Calculated properties

formula	system	theory	remark	result
gas-phase conversion of Zr(OH)3Cl to Zr(OH)4 via protonolysis by H2O with release of HCl	-	r2SCAN-D4//ωB97X-D3(BJ)	the same calculation in ωB97M-V missed its lab check on activation energies; the saddle lies below the separated products	activation enthalpy at 298 K (from separated reactants, singlet path) 8.8 kJ/mol
Br loss from SiHBr3* to give SiHBr2* and Br* on the Si-terminated (210) facet of HfSi (axis convention b < c < a)	-	r2SCAN+rVV10//rev-vdW-DF2	not checked against measurements	reaction energy (each species adsorbed separately) -0.95 eV
amorphous In-Ga-Zn oxide (In:Ga:Zn = 1:4:1)	Ga atom (bonded to 4 O; 3.12 Å from the defect) at an O vacancy holding one H (charge -1; as H on metal; the missing O was bonded to 1 In and 3 Ga; nearest metals Ga at 1.8 Å, Ga at 2.0 Å, In at 2.5 Å, Ga at 2.5 Å and Ga at 3.1 Å)	r²SCAN	such values missed their lab check; a learned potential made the glass; metals trap two of the electrons, and in HSE06 such forms are almost never as stable as charge +1	quadrupole coupling C_Q of ⁷¹Ga 15.8 MHz; field-gradient asymmetry η 0.42
layer of atomic N on the Si-terminated hexagonal MoSi2(10-11) surface	9.8 × 10¹⁴ N atoms/cm²	BEEF-vdW on rescaled rev-vdW-DF2 geometries	the same calculation in rev-vdW-DF2 missed its lab check on pure metals; the layer reconstructs the surface, and other reconstructions may be lower	mean adsorption energy per N atom (N taken from gaseous NH3 minus 3/2 H2, negative if exothermic) 0.17 eV